Calculated properties

r²SCAN run on Zr5N6 (space group #12) finished: modulus of rigidity = 147 GPa, elastic modulus = 360 GPa
r2SCAN+U+rVV10 run on Na2LiNi3O6 (space group #2) finished: modulus of rigidity = 82 GPa, elastic modulus = 205 GPa
r2SCAN+rVV10 run on Pd(BF4)F (space group P4/n) finished: modulus of rigidity = 22 GPa, elastic modulus = 57 GPa
r²SCAN run on Zr4BN2 (space group #91) finished: modulus of rigidity = 114 GPa, elastic modulus = 281 GPa
r2SCAN+rVV10 run on Ta2MoSeS5 (space group #8) finished: modulus of rigidity = 34 GPa, elastic modulus = 84 GPa
r²SCAN run on Bi10Mo3O24 (space group #5) finished: modulus of rigidity = 31 GPa, elastic modulus = 81 GPa
r²SCAN run on PrIr2B2 (space group #70) finished: modulus of rigidity = 59 GPa, elastic modulus = 162 GPa
r²SCAN run on V2TcRu (space group #225) finished: modulus of rigidity = 127 GPa, elastic modulus = 327 GPa